Calculated properties

With PET-MAD-S 1.6 (machine-learned potential), we obtain for Pb₄C₃Ge (Amm2) (remark: without LO-TO splitting) a highest phonon wavenumber at q = 0 (without LO–TO splitting) of 462 1/cm.
With PET-OMat-S (machine-learned potential), we obtain for ordered Sn₀.₂Si₀.₈C (R3m) (remark: without LO-TO splitting) a highest phonon wavenumber at q = 0 (without LO–TO splitting) of 903 1/cm.
With DFT-PBE, we obtain for a 2D form of MoSTe (uniaxial strain ε_xx = -2%, x ∥ shortest lattice vector) a hole eff. mass (directional harmonic avg.) of 3.781 m_e, a strain energy of 4.498 meV atom⁻¹ and a σ_2D (uniaxial, tensile positive) of -2.201 N/m.
Calculations on Cu₂WS₂Se₂ (P2) ([010] axis strained by +4.5%, remaining dimensions unchanged) with rev-vdW-DF2 yield a calculated band-gap energy of 0.97 eV.
Calculations on L11 NiCu (R-3m) with DFT-PBEsol (remark: doubtful) yield a N(E) within ~0.2 eV of E_F of 0.813 states/eV per atom.
With DFT-PBEsol, we obtain for LaB₅C (P4mm) an average volume per atom of 9.8 Å3/atom.
Calculations on CrPS₄ (C2/m) (spin-paired calculation) with rev-vdW-DF2 yield a total energy with respect to the ferromagnetically initialized calculation of 479.2 meV per Cr atom.
With rev-vdW-DF2, we obtain for ordered MnSe₀.₂₅Te₀.₇₅ (P4mm) a total magnetic moment per atom of 0.00 Bohr magnetons per atom.
Calculations on a 2D form of CrCl₃ (biaxial strain ε_∥ = +1.5%) with DFT-HSE06 yield a CBM depth below vacuum of 4.47 eV.
With DFT-PBE, we obtain for a 2D form of Fe₂S₂Se (remark: not the ground state) a work function Φ of 5.09 eV.
With GW (G₀W₀@PBE), we obtain for ordered Cs₀.₅Rb₀.₅I (P-3m1) a calculated band-gap energy of 6.08 eV.
With r2SCAN+rVV10, we obtain for MgCdHgTe₃ (P3m1) a second-order elastic constant C33 of 65.27 GPa, a second-order elastic constant C44 of 11.58 GPa, a ν_VRH of 0.353, a polycrystalline longitudinal elastic wave velocity v_l of 3.194 km s⁻¹, a polycrystalline shear wave velocity of 1.521 km s⁻¹ and a Debye characteristic temperature from elastic data of 156.7 K.